Calculated properties

Ca2Ni4Sn3Ge (space group No. 115) by r²SCAN -> V_zz(Ca) 0.60 ×10²¹ V/m², asymmetry parameter η of the Ca EFG tensor 0.32, abs(C_Q) for Ca 0.589 MHz, maximum calcium nuclear quadrupole resonance (NQR) frequency 0.125 MHz, V_zz(Ge) -7.12 ×10²¹ V/m², asymmetry parameter η of the Ge EFG tensor 0.00
Sc8Fe2Zn (space group No. 44) by r²SCAN -> V_zz(Fe) -6.52 ×10²¹ V/m², asymmetry parameter η of the Fe EFG tensor 0.32, V_zz(Zn) -3.61 ×10²¹ V/m², asymmetry parameter η of the Zn EFG tensor 0.04, abs(C_Q) for Zn 10.7 MHz, maximum zinc nuclear quadrupole resonance (NQR) frequency 3.19 MHz
Li3TeI (space group No. 11) by r2SCAN+rVV10 -> V_zz(Te) -1.56 ×10²¹ V/m², asymmetry parameter η of the Te EFG tensor 0.99, V_zz(I) 4.69 ×10²¹ V/m², asymmetry parameter η of the I EFG tensor 0.05, abs(C_Q) for I 78.0 MHz, maximum iodine nuclear quadrupole resonance (NQR) frequency 23.4 MHz
Sb3O4F (space group P2/c) by r²SCAN -> V_zz(F) -4.76 ×10²¹ V/m², asymmetry parameter η of the F EFG tensor 0.80
Pd6ZnSb (space group P4/mmm) by r²SCAN -> V_zz(Zn) -0.62 ×10²¹ V/m², asymmetry parameter η of the Zn EFG tensor 0.00, abs(C_Q) for Zn 1.84 MHz, maximum zinc nuclear quadrupole resonance (NQR) frequency 0.553 MHz, V_zz(Sb) 0.82 ×10²¹ V/m², asymmetry parameter η of the Sb EFG tensor 0.00
C20H14CdN16S2 (space group No. 2) by r2SCAN+rVV10 -> V_zz(Cd) 4.17 ×10²¹ V/m², asymmetry parameter η of the Cd EFG tensor 0.92, V_zz(S) 21.1 ×10²¹ V/m², asymmetry parameter η of the S EFG tensor 0.07, abs(C_Q) for S 35.4 MHz, maximum sulfur nuclear quadrupole resonance (NQR) frequency 17.7 MHz
Hf3V2Ga3 (space group P63/mcm) by r²SCAN -> V_zz(Hf) -12.7 ×10²¹ V/m², asymmetry parameter η of the Hf EFG tensor 0.49, abs(C_Q) for Hf 1033 MHz, maximum hafnium nuclear quadrupole resonance (NQR) frequency 216 MHz, V_zz(V) -3.55 ×10²¹ V/m², asymmetry parameter η of the V EFG tensor 0.05
CsPrP4O12 (space group No. 4) by r²SCAN -> V_zz(Cs) -5.30 ×10²¹ V/m², asymmetry parameter η of the Cs EFG tensor 0.83, abs(C_Q) for Cs 0.440 MHz, maximum cesium nuclear quadrupole resonance (NQR) frequency 0.087 MHz
Co6NiPd (space group C2/m) by r²SCAN -> V_zz(Ni) 0.27 ×10²¹ V/m², asymmetry parameter η of the Ni EFG tensor 0.39, abs(C_Q) for Ni 1.05 MHz, maximum nickel nuclear quadrupole resonance (NQR) frequency 0.537 MHz, V_zz(Pd) 0.57 ×10²¹ V/m², asymmetry parameter η of the Pd EFG tensor 0.17
Hf2W2C3 (space group C2/m) by r²SCAN -> V_zz(Hf) 9.43 ×10²¹ V/m², asymmetry parameter η of the Hf EFG tensor 0.36, abs(C_Q) for Hf 768 MHz, maximum hafnium nuclear quadrupole resonance (NQR) frequency 162 MHz, V_zz(W) -33.1 ×10²¹ V/m², asymmetry parameter η of the W EFG tensor 0.15
Hf2V4Ga3N3 (space group No. 15) by r²SCAN -> V_zz(Hf) 2.19 ×10²¹ V/m², asymmetry parameter η of the Hf EFG tensor 0.34, abs(C_Q) for Hf 178 MHz, maximum hafnium nuclear quadrupole resonance (NQR) frequency 37.8 MHz
Y3ONTe2 (space group No. 62) by r²SCAN -> V_zz(O) -0.64 ×10²¹ V/m², asymmetry parameter η of the O EFG tensor 0.98, abs(C_Q) for O 0.393 MHz, maximum oxygen nuclear quadrupole resonance (NQR) frequency 0.104 MHz, V_zz(N) -1.44 ×10²¹ V/m², asymmetry parameter η of the N EFG tensor 0.22
Sc4Cu2AuZn (space group R-3m) by r²SCAN -> V_zz(Cu) 0.55 ×10²¹ V/m², asymmetry parameter η of the Cu EFG tensor 0.00, abs(C_Q) for Cu 2.93 MHz, maximum copper nuclear quadrupole resonance (NQR) frequency 1.46 MHz, V_zz(Zn) -0.65 ×10²¹ V/m², asymmetry parameter η of the Zn EFG tensor 0.00
ScNiSn3 (space group Cmmm) by r²SCAN -> V_zz(Sc) -0.31 ×10²¹ V/m², asymmetry parameter η of the Sc EFG tensor 0.49, abs(C_Q) for Sc 1.66 MHz, maximum scandium nuclear quadrupole resonance (NQR) frequency 0.346 MHz, V_zz(Ni) -2.05 ×10²¹ V/m², asymmetry parameter η of the Ni EFG tensor 0.66
Y2CO (space group No. 166) by r²SCAN -> V_zz(Y) 2.78 ×10²¹ V/m², asymmetry parameter η of the Y EFG tensor 0.00, V_zz(C) 0.44 ×10²¹ V/m², asymmetry parameter η of the C EFG tensor 0.00, V_zz(O) -1.51 ×10²¹ V/m², asymmetry parameter η of the O EFG tensor 0.00
AuAsTeO6 (space group No. 163) by r²SCAN -> V_zz(As) 1.97 ×10²¹ V/m², asymmetry parameter η of the As EFG tensor 0.00, abs(C_Q) for As 14.9 MHz, maximum arsenic nuclear quadrupole resonance (NQR) frequency 7.43 MHz, V_zz(Te) 5.71 ×10²¹ V/m², asymmetry parameter η of the Te EFG tensor 0.00
Bi3Sb (space group R3m) by r2SCAN+rVV10 -> V_zz(Sb) -6.30 ×10²¹ V/m², asymmetry parameter η of the Sb EFG tensor 0.00, abs(C_Q) for Sb 82.8 MHz, maximum antimony nuclear quadrupole resonance (NQR) frequency 24.8 MHz
La2Fe2B2C (space group No. 12) by r²SCAN -> V_zz(La) -7.93 ×10²¹ V/m², asymmetry parameter η of the La EFG tensor 0.47, abs(C_Q) for La 39.5 MHz, maximum lanthanum nuclear quadrupole resonance (NQR) frequency 8.27 MHz, V_zz(Fe) 3.05 ×10²¹ V/m², asymmetry parameter η of the Fe EFG tensor 0.68
Nb4FeP (space group P4/mcc) by r²SCAN -> V_zz(Nb) 3.68 ×10²¹ V/m², asymmetry parameter η of the Nb EFG tensor 0.79, abs(C_Q) for Nb 28.5 MHz, maximum niobium nuclear quadrupole resonance (NQR) frequency 4.50 MHz, V_zz(Fe) 0.47 ×10²¹ V/m², asymmetry parameter η of the Fe EFG tensor 0.00
Sc2AuAl (space group No. 38) by r²SCAN -> V_zz(Al) 2.68 ×10²¹ V/m², asymmetry parameter η of the Al EFG tensor 0.00, abs(C_Q) for Al 9.50 MHz, maximum aluminum nuclear quadrupole resonance (NQR) frequency 2.85 MHz
Sc4AgZn3 (space group P4/mmm) by r²SCAN -> V_zz(Ag) -1.82 ×10²¹ V/m², asymmetry parameter η of the Ag EFG tensor 0.00
Ba4RhI4 (space group No. 12) by r2SCAN+rVV10 -> V_zz(Rh) 10.2 ×10²¹ V/m², asymmetry parameter η of the Rh EFG tensor 0.24
C32H36N2O4S2 (space group No. 2) by r2SCAN+rVV10 -> V_zz(N) -8.06 ×10²¹ V/m², asymmetry parameter η of the N EFG tensor 0.05, abs(C_Q) for N 3.98 MHz, maximum nitrogen nuclear quadrupole resonance (NQR) frequency 3.04 MHz, V_zz(S) 15.5 ×10²¹ V/m², asymmetry parameter η of the S EFG tensor 0.53
CdClF (space group No. 166) by r2SCAN+rVV10 -> V_zz(Cd) -0.062 ×10²¹ V/m², asymmetry parameter η of the Cd EFG tensor 0.00, V_zz(Cl) -1.69 ×10²¹ V/m², asymmetry parameter η of the Cl EFG tensor 0.00, abs(C_Q) for Cl 3.35 MHz, maximum chlorine nuclear quadrupole resonance (NQR) frequency 1.67 MHz